DFT results

Crystal  Space group  System  Theory  Remark  Isotropic ⁶⁹Ga hyperfine coupling a [MHz]  Axial ⁶⁹Ga hyperfine coupling b (A∥ = a + 2b) [MHz]
wurtzite GaN  P63mc  Mn on Ga's site, charge -1, spin 5/2, about C3v symmetry, nucleus: Ga with 4 N at 1.91 to 1.97 Å, 3.18 Å from the atom with the most spin, mean of 3 alike  r²SCAN on HSE06 geometries  the isotropic part lacks core polarization; in a test radical the isotropic part was over 25% off the all-electron value  9.42  0.59
monoclinic Ga2O3  -  oxygen vacancy defect neighboring a nitrogen-for-oxygen substitution, charge +2, spin 1/2, on the O site with 4 Ga at a mean 2.01 Å and the O site with 3 Ga at a mean 1.87 Å, about C1 symmetry, nucleus: Ga with 4 O at 1.85 to 2.08 Å and 1 N at 1.93 Å, 1.93 Å from the atom with the most spin  r²SCAN on HSE06 geometries  the isotropic part lacks core polarization; in a test radical the isotropic part was over 25% off the all-electron value  -132  3.67